Calculated properties

| compound | space group | functional | result |
|---|---|---|---|
| Mn3OF8 | P-1 | hybrid DFT (HSE06) | maximum absolute local magnetic moment on Mn (atomic-sphere integration) 3.33 μB |
| Ba4FePu3O12 | P-1 | hybrid DFT (HSE06) | maximum absolute local magnetic moment on Pu (atomic-sphere integration) 3.60 μB; maximum absolute local magnetic moment on Fe (atomic-sphere integration) 3.39 μB; maximum absolute local magnetic moment on O (atomic-sphere integration) 0.13 μB |
| Mn7Sn(PO4)12 | P1 | hybrid DFT (HSE06) | maximum absolute local magnetic moment on Mn (atomic-sphere integration) 2.65 μB; maximum absolute local magnetic moment on O (atomic-sphere integration) 0.36 μB |
| Mn2Fe3Sb(PO4)6 | R3 | hybrid DFT (HSE06) | maximum absolute local magnetic moment on Mn (atomic-sphere integration) 4.35 μB; maximum absolute local magnetic moment on Fe (atomic-sphere integration) 4.08 μB |
| AgZnF6 | P-31c | hybrid DFT (HSE06) | maximum absolute local magnetic moment on Ag (atomic-sphere integration) 0.40 μB; maximum absolute local magnetic moment on F (atomic-sphere integration) 0.20 μB |
| V6O11F | Pm | hybrid DFT (HSE06) | maximum absolute local magnetic moment on V (atomic-sphere integration) 1.41 μB |
| Ag3BiBr2Cl6 | C2/m | hybrid DFT (HSE06) | maximum absolute local magnetic moment on Ag (atomic-sphere integration) 0.28 μB; maximum absolute local magnetic moment on Br (atomic-sphere integration) 0.27 μB |
| NaLi2RuF6 | R3 | hybrid DFT (HSE06) | maximum absolute local magnetic moment on Ru (atomic-sphere integration) 0.66 μB |
| BaMoF7 | P21/m | hybrid DFT (HSE06) | maximum absolute local magnetic moment on Mo (atomic-sphere integration) 0.55 μB |
| NaTl3Pa2S6 | C2/m | hybrid DFT (HSE06) | maximum absolute local magnetic moment on Pa (atomic-sphere integration) 0.88 μB |
| Mn3Cr(PO4)4 | Pm | hybrid DFT (HSE06) | maximum absolute local magnetic moment on Mn (atomic-sphere integration) 3.29 μB; maximum absolute local magnetic moment on Cr (atomic-sphere integration) 2.41 μB |
| double perovskite Sr2NiTeO6 | C2/m | hybrid DFT (HSE06) | maximum absolute local magnetic moment on Ni (atomic-sphere integration) 1.73 μB |
| LaY3Cr4O12 | Pm | hybrid DFT (HSE06) | maximum absolute local magnetic moment on Cr (atomic-sphere integration) 2.40 μB |
| NaFe(PO4)F | Pbcn | hybrid DFT (HSE06) | maximum absolute local magnetic moment on Fe (atomic-sphere integration) 4.02 μB; maximum absolute local magnetic moment on F (atomic-sphere integration) 0.13 μB; maximum absolute local magnetic moment on O (atomic-sphere integration) 0.12 μB |
| Ba3MnSn2O9 | P-3m1 | hybrid DFT (HSE06) | maximum absolute local magnetic moment on Mn (atomic-sphere integration) 2.70 μB |
| Ag5ZnF8 | I-4 | hybrid DFT (HSE06) | maximum absolute local magnetic moment on Ag (atomic-sphere integration) 0.57 μB |
| Rb2PdF5 | P4/mmm | hybrid DFT (HSE06) | maximum absolute local magnetic moment on Pd (atomic-sphere integration) 0.56 μB |
| YbOSe | P4/nmm | hybrid DFT (HSE06) | maximum absolute local magnetic moment on Yb (atomic-sphere integration) 0.82 μB |
| Sr2Ir3O8 | C2/m | hybrid DFT (HSE06) | maximum absolute local magnetic moment on Ir (atomic-sphere integration) 0.46 μB; maximum absolute local magnetic moment on O (atomic-sphere integration) 0.17 μB |
| Cs2HgF6 | P63mc | hybrid DFT (HSE06) | maximum absolute local magnetic moment on Hg (atomic-sphere integration) 0.59 μB; maximum absolute local magnetic moment on F (atomic-sphere integration) 0.26 μB |
| SrMg14MnO16 | Pmmm | hybrid DFT (HSE06) | maximum absolute local magnetic moment on Mn (atomic-sphere integration) 4.03 μB |
| Cs3CuMn2Cl9 | C2/m | hybrid DFT (HSE06) | maximum absolute local magnetic moment on Mn (atomic-sphere integration) 4.40 μB; maximum absolute local magnetic moment on Cu (atomic-sphere integration) 0.62 μB |
| NaCaMgFeSi4O12 | C2 | hybrid DFT (HSE06) | maximum absolute local magnetic moment on Fe (atomic-sphere integration) 4.06 μB |
| TlYbSe2 | R-3m | hybrid DFT (HSE06) | maximum absolute local magnetic moment on Yb (atomic-sphere integration) 0.93 μB |
| CuMgO2 | I41/amd | hybrid DFT (HSE06) | maximum absolute local magnetic moment on Cu (atomic-sphere integration) 0.73 μB; maximum absolute local magnetic moment on O (atomic-sphere integration) 0.14 μB |
| Cs2TaAt6 | I4/mmm | hybrid DFT (HSE06) | maximum absolute local magnetic moment on Ta (atomic-sphere integration) 0.73 μB |
| TiTaO4 | I41md | hybrid DFT (HSE06) | maximum absolute local magnetic moment on Ti (atomic-sphere integration) 0.69 μB |
| Li2NiO2 | P-3m1 | hybrid DFT (HSE06) | maximum absolute local magnetic moment on Ni (atomic-sphere integration) 1.71 μB; maximum absolute local magnetic moment on O (atomic-sphere integration) 0.13 μB |
| RbSrVBr6 | P-31c | hybrid DFT (HSE06) | maximum absolute local magnetic moment on V (atomic-sphere integration) 1.85 μB |
| Sr2NiRuO6 | I4/m | hybrid DFT (HSE06) | maximum absolute local magnetic moment on Ni (atomic-sphere integration) 1.71 μB; maximum absolute local magnetic moment on Ru (atomic-sphere integration) 1.11 μB; maximum absolute local magnetic moment on O (atomic-sphere integration) 0.21 μB |
| Li2FeAlO4 | Pc | hybrid DFT (HSE06) | maximum absolute local magnetic moment on Fe (atomic-sphere integration) 3.84 μB; maximum absolute local magnetic moment on O (atomic-sphere integration) 0.15 μB |
| K2AuBr2Cl2 | Fmmm | hybrid DFT (HSE06) | maximum absolute local magnetic moment on Au (atomic-sphere integration) 0.40 μB; maximum absolute local magnetic moment on Br (atomic-sphere integration) 0.12 μB |